We ran PBEsol on wurtzite-structure GaN with 8.33% of its cation sites occupied by Y ((0001) thin film under -2% biaxial strain, one quasirandom Ga44Y4N48 supercell) (remark: not checked against measurements) and found that its cell length a is 3.171 Å and its lattice constant c is 5.289 Å.
When an ordered alloy with antimony at a site fraction x = 1/8 on the arsenic sublattice of GaAs (space group F-43m) (charge-neutral Ga8As7Sb cell with F-43m symmetry, sheared on the (111) plane in the [11-2] direction, remaining stresses relaxed to zero) is calculated with r2SCAN, the length of the most stretched Ga–Sb bond at 38.5% shear strain is 2.710 Å, the length of the most stretched Ga–Sb bond at 42% shear strain is 2.747 Å and the length of the most stretched Ga–Sb bond at 45.5% shear strain is 2.872 Å.
We ran RPBE ΔSCF on r²SCAN+rVV10 geometries on a Br atom (bonded to 2 Ru and Al of the surface) of reacted HBr (split into Br (on Al and Ru) and H (on Ru)) on clean RuAl(110) (adsorbate coverage of 1.00 per nm²) (remark: not checked against measurements; other products may be lower) and found that its BE(Br 3d5/2) + Φ(adsorbate-free surface) − BE(Br 3d5/2, Br bonded to H in HBr gas) is -3.63 eV.
We ran ωB97M-V/C-PCM//B3LYP-D4 on the aqueous oxidation of the Si-H bond of Si(SiH3)(PH2)(OH)-H (a cluster model of silicon with phosphorus) by HO2⁻ (3 further explicit waters, etchant at 1 mol/L, multistep oxidation) (remark: this method missed its lab check) and found that its Gibbs energy change ΔG for forming the prereaction complex from the separated reactants at 25 °C is -15.6 kJ mol⁻¹, its relative Gibbs energy of TS1 (Si-O formation, 25 °C, separated reactants taken as zero) is 10.1 kJ mol⁻¹, its G(adduct intermediate) − G(separated reactants) at 25 °C is -16.3 kJ mol⁻¹ and its free energy of the product complex with respect to the isolated reactants at 25 °C is -458.4 kJ mol⁻¹.
When subsurface N interstitial at the Si-terminated TaSi2(10-12) surface (1.0 N/nm², most stable site at a depth of 2.15–4.3 Å) is calculated with BEEF-vdW on rescaled rev-vdW-DF2 geometries (remark: the same calculation in rev-vdW-DF2 missed its lab check on pure metals), the N absorption energy E_abs referenced to gas-phase NH3 − 3/2 H2 (negative values are exothermic) is 2.36 eV and the relative energy vs. surface N is 2.75 eV.
We ran PBEsol on Si substituting for Ni at the Σ5 (310)[001] symmetric tilt grain boundary in CsCl-type NiAl (1.29 solute atoms per nm²) (remark: not checked against measurements) and found that its E_seg at the most stable site vs. the same site type in bulk NiAl (negative if bound) is -1.48 eV.
We ran PBEsol on orthorhombic Ru2Si (space group Pnma) (remark: not checked against measurements) and found that its squared Drude plasma frequency (ħω_p)² along a is 8.90 eV², its bb component of the squared intraband plasma frequency, (ħω_p,bb)² is 18.7 eV² and its cc component of the squared intraband plasma frequency, (ħω_p,cc)² is 10.8 eV².
When an O atom (bonded to 2 In and 2 Zn; 3.65 Å from the defect) at an O vacancy holding one H (charge +1; as H on metal; the missing O was bonded to 1 In and 3 Zn; nearest metals Zn at 1.9 Å, Zn at 1.9 Å, Zn at 2.3 Å, In at 2.4 Å and Ga at 3.6 Å) in amorphous phase of InGaZnO4 (270 K/ps quench) is calculated with LAK on r²SCAN geometries (remark: such values missed their lab check; a learned potential made the glass), the ¹⁷O quadrupolar coupling constant C_Q is 1.62 MHz.